First-principles data

When I-42d MgSiAs2(110) on I-42d AgAlSe2(110) is calculated with r2SCAN+rVV10 with dielectric-dependent hybrid r2SCAN band edges (remark: not checked against measurements), the barrier height for holes going from MgSiAs2 to AgAlSe2 is 0.74 eV and the barrier height for electrons going from AgAlSe2 to MgSiAs2 is -0.07 eV.
We ran a dielectric-dependent hybrid + spin-orbit coupling on the interface of KxNa1−xTaO3 (x = 0.5) with KxAg1−xNbO3 (x = 0.5), pseudomorphic on K0.5Ag0.5NbO3(001) (remark: this method failed a lab check: barrier for electrons) and found that its barrier height for electrons going from K0.5Na0.5TaO3 to K0.5Ag0.5NbO3 is -0.707 eV.
When TaSi2 in contact with Si(100), with La segregated at the interface is calculated with r²SCAN, the interfacial energy per unit area (γ_int) is 1.29 J m⁻².
We ran r2SCAN+rVV10 on Im-3m Nb(110) on F-43m TiCoSb(110) and found that its minimum atom–atom distance between film and substrate is 2.56 angstrom and its interface dipole potential is 0.64 eV.
When cubic Si(111) covered by TiO2(110) (P4_2/mnm) is calculated with r2SCAN+rVV10, the minimum atom–atom distance between film and substrate is 1.70 angstrom.
When Fm-3m HfC(100) on F-43m ZnTe(110) is calculated with r2SCAN+rVV10 with HSE06 band edges (remark: this method failed a lab check: a barrier's change between two metals on one substrate), the Ec − EF at the interface is 1.29 eV and the EF − Ev at the interface is 0.75 eV.
When monoclinic TaON(111) covered by CsCl-type ThTe(100) is calculated with r2SCAN+rVV10 (remark: this method failed a lab check: work of separation), the work of separation W_sep is 3.25 J m⁻².
When P63mc ZnO(10-10) on I41/amd YVO4(110) is calculated with r2SCAN+rVV10, the work of separation W_sep is 1.04 J m⁻², the minimum atom–atom distance between film and substrate is 2.06 angstrom and the interface dipole potential is -0.61 eV.
When monoclinic HgCdO2(100) covered by β-MoTe2(001) is calculated with r2SCAN+rVV10, the minimum atom–atom distance between film and substrate is 3.08 angstrom and the interface dipole potential is -0.19 eV.
When an AlFe/HfO2 stack is calculated with r2SCAN with HSE06 band edges (remark: a learned potential made the glass; doubtful), the EF − Ev at the interface is 4.362 eV.
When the interface of MgSe with HgxZn1−xSe (x = 0.375), pseudomorphic on InP(001) is calculated with HSE06 + spin-orbit coupling, the barrier height for electrons going from MgSe to Hg0.375Zn0.625Se is -1.332 eV, the barrier height for holes going from MgSe to Hg0.375Zn0.625Se is -1.097 eV, the computed energy gap of MgSe is 3.524 eV and the computed energy gap of Hg0.375Zn0.625Se is 1.094 eV.
We ran r2SCAN with HSE06 band edges on AuGa in contact with InP(110) (remark: this method failed its lab check) and found that its Ec − EF at the interface is 0.45 eV and its EF − Ev at the interface is 0.88 eV.
We ran r2SCAN with HSE06 band edges on Au3Zn on 3C-SiC(110) (remark: this method failed its lab check) and found that its Ec − EF at the interface is 0.85 eV and its EF − Ev at the interface is 1.37 eV.
When tetragonal PrOBr(001) covered by α-CdP2(100) is calculated with r2SCAN+rVV10, the work of separation W_sep is 0.24 J m⁻², the minimum atom–atom distance between film and substrate is 3.19 angstrom and the interface dipole potential is 0.41 eV.
We ran r2SCAN+rVV10 on Pd(111) in contact with anti-CdI2-type Ta2C(0001) (remark: this method failed its lab check) and found that its work of separation W_sep is 5.61 J m⁻², its effective work of adhesion min(W_sep, 2γ_metal) is 3.78 J m⁻² and its wetting angle θ is 0 deg.
When Hf0.8Sr0.2O1.8 on a 4H-SiC substrate is calculated with r²SCAN (remark: a learned potential made the glass), the mass density of the insulator is 7.828 g/cm^3 and the insulator ε∞ is 3.767.
When the 2D heterostructure GeSe/WSe2 is calculated with r2SCAN+rVV10, the binding energy between the layers is 19.87 meV/Å^2, the vertical distance between the layers is 3.39 angstrom and the interface dipole energy is 0.082 eV.
We ran r2SCAN with HSE06 band edges on RhIn in contact with Ge(110) (remark: this method failed its lab check) and found that its Ec − EF at the interface is 0.59 eV and its EF − Ev at the interface is 0.06 eV.
We ran r²SCAN on ZrSi2 in contact with AlSb(001) and found that its interfacial energy per unit area (γ_int) is 0.66 J m⁻².
When a film of cubic TiIr3(100) on tetragonal ZrO2(100) is calculated with r2SCAN+rVV10 with HSE06 band edges (remark: this method failed a lab check: a barrier's change between two metals on one substrate), the Ec − EF at the interface is 1.62 eV and the EF − Ev at the interface is 4.07 eV.
We ran r2SCAN with hybrid band edges on Zr0.6Zn0.4O1.6 on a 4H-SiC substrate (remark: a learned potential made the glass; this method failed a lab check: barrier for electrons) and found that its conduction band offset (Zr0.6Zn0.4O1.6 relative to 4H-SiC) is 0.34 eV.
We ran r2SCAN+rVV10 with HSE06 band edges on P42/nmc HfO2(001) on I-42m Zr3GeO8(001) and found that its barrier height for holes going from HfO2 to Zr3GeO8 is 0.04 eV and its barrier height for electrons going from Zr3GeO8 to HfO2 is 0.63 eV.
When a crystalline Os3Ti/HfO2 stack, with 4.5 interfacial O atoms per nm² is calculated with r²SCAN (remark: a learned potential made the glass), the work function of the metal surface exposed by separating the interface is 4.949 eV and the rigid work of separation is 3.015 J m⁻².
We ran r2SCAN+rVV10 on cubic BAs(110) covered by hexagonal ZrNi3(10-11) and found that its minimum atom–atom distance between film and substrate is 1.89 angstrom and its interface dipole potential is -0.29 eV.
We ran r2SCAN with hybrid band edges on Mg2Sc2O5 on a 4H-SiC substrate (remark: a learned potential made the glass; this method failed a lab check: barrier for electrons) and found that its conduction band offset (Mg2Sc2O5 relative to 4H-SiC) is 0.467 eV.
We ran r2SCAN+rVV10 on pyrite-type PdSb2(110) covered by tetragonal MnIr(112) and found that its work of separation W_sep is 3.50 J m⁻², its minimum atom–atom distance between film and substrate is 2.64 angstrom and its contact potential difference Φ(MnIr) − Φ(PdSb2) is -0.20 eV.
When BaGe on α-Ga2O3(0001) is calculated with r2SCAN with HSE06 band edges (remark: this method failed its lab check), the Ec − EF at the interface is 0.13 eV and the EF − Ev at the interface is 4.49 eV.
When Al2Sr2O5 on a SiGe substrate is calculated with dielectric-dependent PBE0 (remark: a learned potential made the glass; this method failed its lab check), the computed band-gap energy of the gate insulator is 6.145 eV.
We ran r2SCAN+rVV10 on Pb(001) in contact with Fe2P-type Pd2Si(11−21) and found that its work of separation W_sep is 1.46 J m⁻², its effective work of adhesion min(W_sep, 2γ_metal) is 0.93 J m⁻², its wetting angle θ is 0 deg and its interface distance d_int is 2.09 angstrom.
When a cubic InP(110)/cubic PbSe(110) heterostructure is calculated with r2SCAN+rVV10 with HSE06 band edges, the barrier height for holes going from InP to PbSe is -0.37 eV.
We ran r2SCAN+rVV10 with HSE06 band edges on a film of face-centered cubic Ag(100) on orthorhombic PtGeSe(010) (remark: this method failed a lab check: a barrier's change between two metals on one substrate) and found that its Ec − EF at the interface is 0.27 eV and its EF − Ev at the interface is 0.63 eV.
When tetragonal TiAl(110) covered by orthorhombic YGe3(010) is calculated with r2SCAN+rVV10, the work of separation W_sep is 3.51 J m⁻², the minimum atom–atom distance between film and substrate is 2.68 angstrom and the contact potential difference Φ(YGe3) − Φ(TiAl) is 0.81 eV.